Simulation summary

1. Zn2Al3GaSe4S4 in P222: MS1 enthalpy of formation -0.9 eV per atom
2. BaVAsO6 in P312: WC (remark: doubtful: it includes the strain energy of another functional's geometry) enthalpy of formation -2.1 eV per atom
3. CaAgGa4 intermetallic in C2/m: DFT-HSE06 (remark: doubtful: it includes the strain energy of another functional's geometry) enthalpy of formation -0.2 eV per atom
4. Y2PtAs2 in P63mc: OFR2 (remark: doubtful: it includes the strain energy of another functional's geometry) enthalpy of formation -1.4 eV per atom
5. TiNbMoAl intermetallic in P4mm: PET-OMat-S (machine-learned potential) enthalpy of formation -0.3 eV per atom
6. titanium manganese oxide (Ti3MnO8) in Cm: r2SCAN+rVV10 enthalpy of formation -3.0 eV per atom
7. yttrium platinum gallium germanide (YPt2GaGe) in P4/nmm: SevenNet-l3i5 (machine-learned potential) (remark: doubtful: it relaxed to a cell whose proportions differ from the given one's by over 8%) enthalpy of formation -1.0 eV per atom
8. SrIrPdGa2 in P4/nmm: DFT-PBEsol enthalpy of formation -0.6 eV per atom
9. SmRh in Pm-3m: DFT-r2SCAN (remark: doubtful: it includes the strain energy of another functional's geometry) enthalpy of formation -0.4 eV per atom
10. Ba2Sr8Mg intermetallic in C2/m: DFT-HSE06 (remark: doubtful: it includes the strain energy of another functional's geometry) enthalpy of formation 0.0 eV per atom
11. Cs2Pb2IBr5 in Cm: rSCAN (remark: doubtful: it includes the strain energy of another functional's geometry) enthalpy of formation -1.5 eV per atom
12. NbMoGe4 in C2/m: PET-MAD-S 1.6 (machine-learned potential) enthalpy of formation -0.2 eV per atom
13. La6PAs5 in C2/m: DFT-PBEsol enthalpy of formation -1.5 eV per atom
14. YLu3S3O4 in Amm2: MACE-MPA-0 (machine-learned potential) enthalpy of formation -3.0 eV per atom
15. Sr2CaMgCu4P4 in C2/m: PET-OMAD-S (machine-learned potential) enthalpy of formation -0.8 eV per atom
16. LaHfAu2Ga2 intermetallic in P-6m2: SG4 (remark: doubtful: it includes the strain energy of another functional's geometry) enthalpy of formation -0.7 eV per atom